Simulation summary

When V(P) in gallium phosphide (GaP) (total magnetization (μB): 1 for q = -2, 0 for q = -3) is calculated with HISS (remark: one charge is never the lowest (negative U); the same atoms are lower as another defect; such values missed their lab check), the relaxation energy in charge state -2, from the equilibrium geometry of charge state -3 is 0.31 eV and the relaxation energy in charge state -3, from the equilibrium geometry of charge state -2 is 1.40 eV.
When one HCl molecule on free-standing monolayer h-BN with a 13-atom hole (the three rings about one B) whose 9 rim atoms each carry one H is calculated with HSE06-D3(BJ) on r2SCAN+rVV10 geometries (remark: r2SCAN+rVV10 missed its lab check on the few such cases measured; partly strain, at r2SCAN+rVV10's lattice constant; only a gas that has settled in a well meets a barrier), the permeation TS energy (gas-phase reference) is -0.156 eV.
When a free-standing α-PbO2-type (Pbcn) TiO2(001) slab with 6 cation layers (indexing cell 4.5 × 5.5 × 4.9 Å, surface cell 2×1, H2O coverage per face: 3 per 50 Å²) is calculated with one-shot HSE06 on r2SCAN+rVV10 orbitals and geometries (remark: not checked against measurements; sensitive to the arrangement of H; one-shot gaps come out too wide in this compound; the k-mesh can miss a band edge), the EA (bulk band edge, mean of both faces) is 2.66 eV.
When the W(OH)2Cl3 + H2O → W(OH)3Cl2 + HCl TS (protolysis, gas phase) (S = 1/2 pathway) is calculated with ωB97X-D3(BJ), the distance between the W and Cl atoms of the bond being broken is 2.76 Å, the Mayer bond order of the breaking W–Cl bond is 0.38, the distance between the H and O atoms of the bond being broken is 1.46 Å, the Mayer bond order of the breaking H–O bond is 0.21, the distance between the W and O atoms of the bond being made is 1.99 Å and the W–O Mayer bond order (forming bond) is 0.86.
We ran HSE06 + transition-state theory with r2SCAN prefactors on H at an interstitial site in amorphous Sn-Zn oxide (Sn:Zn = 1:2 at. ratio) (N = 154 atoms, sample 2) (remark: a learned potential made the glass; the activation energy is too high, to judge by measurements on In-Ga-Zn oxides) and found that its log₁₀ D_eff (cm² s⁻¹) at 100 °C, accounting for trapping in charge state -1, with the Fermi level at the conduction-band minimum is -16.1, its log₁₀ D_eff (cm² s⁻¹) at 200 °C, accounting for trapping in charge state -1, with the Fermi level at the conduction-band minimum is -12.7, its log₁₀ D_eff (cm² s⁻¹) at 300 °C, accounting for trapping in charge state -1, with the Fermi level at the conduction-band minimum is -10.5 and its log₁₀ D_eff (cm² s⁻¹) at 400 °C, accounting for trapping in charge state -1, with the Fermi level at the conduction-band minimum is -9.0.
We ran RPBE + transition-state theory with a kT/h prefactor on a vacant oxygen site near the boundary between (001)-oriented SnO and its amorphous Al2O3 overlayer (2.7 Å into the amorphous Al2O3 from interface 1, total charge 0, reaction: the O vacancy + H2 → 2 H on its cations) (remark: one path at one site in one model; not checked against measurements) and found that its decadic logarithm of the forward rate constant in 1/s, corrected for zero-point energy, at 125 °C is 5.5 and its decadic logarithm of the forward rate constant in 1/s, corrected for zero-point energy, at 400 °C is 8.8.
When a Ga atom (bonded to 4 O; 3.81 Å from the defect) at an O vacancy (charge +2; the missing O was bonded to 1 In and 1 Ga; nearest metals In at 2.3 Å, Zn at 2.9 Å, Ga at 3.1 Å, In at 3.2 Å and In at 3.3 Å) in amorphous InGaZnO4 (cooled at 3 K/ps) is calculated with r²SCAN (remark: such values missed their lab check; a learned potential made the glass; includes a lasting rearrangement of the glass; the sign means little, as η is near 1), the ⁷¹Ga quadrupole coupling constant (C_Q) is 13.5 MHz and the asymmetry parameter of the nuclear quadrupole interaction is 0.93.
When interstitial H near the interface of Si3N4 on Si(111) (0.9 Å into the amorphous Si3N4 from interface 1, bonded to 1 N at charge +1, bonded to 1 N at charge -1) is calculated with TASK (remark: one site in one model; the H stays a proton, with its electrons on the stack's own atoms; the same calculation in HSE06 missed its lab check), the thermodynamic charge-state transition energy (+1/-1) from the top of the silicon valence band is 1.00 eV.
We ran LAK on r2SCAN geometries on an O atom (bonded to 1 Ga and 2 Zn; 3.24 Å from the defect) at interstitial H (charge +1; as a hydroxyl; nearest metals Ga at 2.4 Å, Zn at 2.4 Å, Ga at 3.0 Å, Zn at 3.1 Å and Zn at 3.5 Å) in non-crystalline Ga-Zn oxide of metal composition Ga:Zn = 1:1 (remark: such values missed their lab check; a learned potential made the glass; the sign means little, as η is near 1) and found that its C_Q (e²qQ/h) of ¹⁷O is -3.79 MHz.
When gaseous GeCl3(dmae) (name: trichloro(2-dimethylaminoethoxy)germane) is calculated with binary-encounter-Bethe (BEB) theory on G0W0 levels//ωB97X-D3(BJ) (remark: not checked against measurements), the electron-impact ionization rate constant (Maxwellian EEDF, T_e = 2 eV) is 5.3e-16 m³/s, the electron-impact ionization rate constant (Maxwellian EEDF, T_e = 3 eV) is 5e-15 m³/s, the electron-impact ionization rate constant (Maxwellian EEDF, T_e = 5 eV) is 3.5e-14 m³/s and the electron-impact ionization rate constant (Maxwellian EEDF, T_e = 10 eV) is 1.9e-13 m³/s.
When Fe(Pb) in PZT 50/50 (Pb2ZrTiO6) (R3m) (substitutional site 3a, coordination number 9 with O ligands, mean bond length at the site 2.77 Å) is calculated with r2SCAN with HSE06 band edges (remark: a lower state may be missing; less sure for a partly filled d or f shell; the host's gap is unsure; this method missed its lab check), the (0/-) charge transition level above the VBM is 2.99 eV and the (0/-) charge transition level below the CBM is 0.89 eV.
We ran ωB97M-V//ωB97X-D3(BJ) on the gas-phase dissociative electron attachment e⁻ + NbF4(NHtBu) → NbF4 + NHtBu⁻ (remark: not checked against measurements) and found that its thermochemical onset at 0 K is 2.53 eV.
When the (C(O) + Mg(Hf)) complex in ferroelectric orthorhombic hafnia (charge +4, at a 4-fold site of O, C1 symmetry, atom: the defect's C, with 3 O, 1 Mg and 1 Hf as neighbours) is calculated with r²SCAN, the maximum eigenvalue of the atom's 3×3 on-site Hessian block (all other atoms frozen) is 72.5 eV/Å², the self-force constant along the middle principal axis with the rest of the lattice frozen is 62.9 eV/Å² and the self-force constant along the softest principal axis with the rest of the lattice frozen is 26.4 eV/Å².
We ran rev-vdW-DF2 on r2SCAN+rVV10 geometries on the reaction Ge-S + H2S → Ge-SH + H-S of one molecule with one Ge-S bond in GeS2 with an amorphous structure (at one Ge–S–Ge linkage of 89°, 2.42 Å breaking bond selected for a low-energy final state, target Ge bonded to 2 S, leaving S to 2 Ge) (remark: the same calculation in r2SCAN+rVV10 missed its lab check on reaction energies; a learned potential made the glass; other bonds change too; the search may have missed a lower form) and found that its energy change on reaction, starting from the free gas and the gas-free glass (negative when favoured) is -0.01 eV.
When one impact of a neutral 50 eV Ar atom on α-quartz SiO2(0001) with 9.7 geminal silanols per nm², F-substituted at 6.3 OH sites per nm² (0 K slab, normal-incidence trajectory whose line lies 0.42 Å from F at the top and 1.70 Å from H 0.1 Å under the top, taken at the projectile's force maximum) is calculated with r²SCAN (remark: not checked against measurements; one trajectory, not a mean), the potential energy relative to the slab at rest and the projectile at infinity is 17.69 eV.
We ran r²SCAN on an In atom (bonded to 6 O; to 5 O without the defect; 2.75 Å from the defect) at interstitial H (charge -1; as a hydroxyl; nearest metals Zn at 2.5 Å, Zn at 2.6 Å, In at 2.7 Å, In at 2.8 Å and In at 3.1 Å) in amorphous In-Ga-Zn oxide (In:Ga:Zn = 1:3:6) (remark: such values missed their lab check, which had only other elements; a learned potential made the glass; metals trap two of the electrons, and in HSE06 such forms are almost never as stable as charge +1) and found that its C_Q (e²qQ/h) of ¹¹⁵In is 277 MHz and its asymmetry parameter of the nuclear quadrupole interaction is 0.75.
When bulk ZnTe (F-43m) in which 1.56% of the zinc sites are occupied by lithium (impurity density 2.8×10²⁰ cm⁻³) (ordered neutral dopants, r2SCAN+rVV10 lattice parameters of the pristine host, spin-orbit coupling neglected) is calculated with TASK on r2SCAN geometries (remark: not checked against measurements), the E_VBM − E_F of the pure host at equal hole concentration with a homogeneous compensating background charge is 0.104 eV.
We ran ωB97M-V/C-PCM//B3LYP-D4 on the Si(SiH3)2(OH)-H + H2O2 + HF reaction in water oxidizing the Si-H bond (silicon cluster model) (3 extra explicit H2O, preassociated etchant at 1 mol/L, multistep oxidation) (remark: this method missed its lab check; the change with temperature is unreliable) and found that its decadic logarithm of the Eyring–Polanyi rate per bond in s⁻¹ at 80 °C with the pre-formed etchant complex at 1 mol dm⁻³ is -6.6.
We ran HSE on the (B(Al) + Mg(Al)) complex in aluminum nitride (AlN) (charge 0, spin 1/2, about Cs symmetry, nucleus: Al with 4 N at 1.84 to 1.89 Å, 1.89 Å from the atom with the most spin, mean of 2 alike) (remark: the isotropic part lacks core polarization) and found that its principal ²⁷Al hyperfine coupling of smallest magnitude is -24.8 MHz, its aluminum-27 A-tensor principal value ranked second by magnitude is -27.9 MHz and its principal ²⁷Al hyperfine coupling of largest magnitude is -28.6 MHz.
We ran LAK ΔSCF on r2SCAN geometries on an O atom (neighbours Ga at 1.88 Å (which has 4 O), Zn at 1.90 Å (3 O), Zn at 1.94 Å (4 O), Zn at 2.31 Å (5 O); 2.48 Å from the defect) at an O vacancy holding one H (charge +1; as H on metal; the missing O was bonded to 1 Ga and 2 Zn; nearest metals Ga at 1.7 Å, Zn at 2.0 Å, Zn at 2.1 Å, Ga at 3.0 Å and Zn at 3.4 Å) in non-crystalline Ga-Zn oxide of metal composition Ga:Zn = 1:2 (remark: not checked against measurements; a learned potential made the glass; without the cell's charged background, about 0.2 eV higher per unit of positive charge) and found that its ΔBE(O 1s) relative to the O mean in the defect-free film is 0.29 eV.
We ran HSE06 on r2SCAN geometries on a Zn atom (bonded to 4 O; 2.97 Å from the defect) at an O vacancy holding two H (charge +2; as one H on metal and a hydroxyl; the missing O was bonded to 3 In; nearest metals In at 2.0 Å, In at 2.3 Å, In at 2.7 Å, Zn at 2.8 Å and In at 3.5 Å) in non-crystalline In-Zn oxide of metal composition In:Zn = 5:1 (remark: such values missed their lab check; a learned potential made the glass) and found that its ⁶⁷Zn quadrupole coupling constant (C_Q) is -26.2 MHz.
We ran PBEsol at r2SCAN's lattice on B(Ge) in alpha-quartz germania (charge -1, C2 symmetry, local vibrational mode: the 3rd highest of 4, in a phonon gap) (remark: its lab check passed, but had no case like this) and found that its ν_harm is 754 cm^-1.
We ran GGA-PBEsol on monolayer SnGeTe2 in the SnS structure, Ge and Te on top, Sn and Te at the bottom (coherent switching, fixed cell) (remark: not checked against measurements) and found that its polarization switching barrier is 13.67 meV per 4-atom cell.
When an O atom (neighbours Ga at 1.86 Å (which has 4 O), Ga at 1.92 Å (5 O), In at 2.05 Å (5 O)) in amorphous In-Ga oxide (In:Ga = 1:5) (defect-free, quenched sample 1, 1 eV broadening, energy scale calibrated to ZnO's measured peak) is calculated with r2SCAN with a full core hole (remark: not checked against measurements; a learned potential made the glass), the cross section at the 1st of 5 maxima in the O K-edge NEXAFS spectrum is 0.86 Mb, the σ_abs at O K-edge peak 2 of 5 is 0.84 Mb, the O K-edge XANES peak cross-section (peak 3 of 5) is 0.86 Mb, the peak absorption cross section σ_peak at the oxygen K edge (4th peak out of 5) is 0.67 Mb and the peak absorption cross section σ_peak at the oxygen K edge (5th peak out of 5) is 0.45 Mb.